First-principles data

Calculations on an isolated Mo adatom on Mo(110) with in-surface Ti at a concentration of 1/4 ML with r²SCAN+rVV10 (remark: the added element's arrangement is assumed) yield a shortest adatom–Mo bond length at the saddle point of the hop with the lowest activation energy of 2.28 Å, a perpendicular height at the transition state for the most favourable hop, referenced to the clean surface's highest atom of 1.76 Å, a q_Bader(TS), lowest-barrier hop of -0.25 e and an adatom local spin magnetic moment, magnitude, by Hirshfeld analysis at the saddle of the minimum-barrier hop of 0.00 μB.